## low-density amorphous InGaZnO4 (5.53 g/cm³), O atom (bonded to 2 Ga and 2 Zn at 1.87 to 2.26 Å), pristine, quenched model 5
LAK on r²SCAN geometries results
remark: such values missed their lab check; a learned potential made the glass
¹⁷O C_Q: -3.43 MHz

## amorphous InGaO_x (In/Ga = 1/2), O atom (of a hydroxyl; neighbours In at 2.13 Å (which has 6 O), In at 2.19 Å (5 O), In at 2.30 Å (6 O); H at 1.000 Å; 1.0 Å from the defect) at interstitial H (charge +1; as a hydroxyl; nearest metals Ga at 2.5 Å, In at 2.6 Å, In at 2.6 Å, In at 2.9 Å and In at 2.9 Å)
HSE06 on r²SCAN geometries results
remark: such values missed their lab check; a learned potential made the glass; includes a lasting rearrangement of the glass
¹⁷O C_Q: -4.62 MHz
quadrupole asymmetry parameter η: 0.87